TM run on Sr2PtI (100) surface [P2_1/m, no. 11], slab thickness = 12.3 Å finished: work function = 2.28 eV